Computed values

When Ti solute atom at an Ge lattice site, coherent TB on (111), in Ge (space group Fd-3m, no. 227) (charge 0, relative to its site in the bulk) is calculated with PBEsol on rescaled r2SCAN geometries (VASP) (remark: not checked against measurements), the site energy (1.2 Å from the fault's middle, in hexagonal stacking) is -0.131 eV and the site energy (2.1 Å from the fault's middle, in cubic stacking) is -0.067 eV.
When S_Si at the (0001) double Shockley stacking fault (2SSF) of type (6,2) in SiC (space group P6_3mc, no. 186) (4H polytype, Zhdanov numbers counted towards the Si face, charge 0, relative to its cubic site in the bulk) is calculated with r2SCAN (VASP) (remark: not checked against measurements; a lower structure may be missing), the site energy (0.9 Å from the fault's middle towards the anion face, in cubic stacking) is -0.133 eV, the site energy (1.6 Å from the fault's middle towards the cation face, in cubic stacking) is -0.140 eV, the site energy (3.5 Å from the fault's middle towards the anion face, in cubic stacking) is -0.087 eV, the site energy (4.1 Å from the fault's middle towards the cation face, in cubic stacking) is -0.145 eV and the site energy (13.5 Å from the fault's middle towards the anion face, in hexagonal stacking) is 0.024 eV.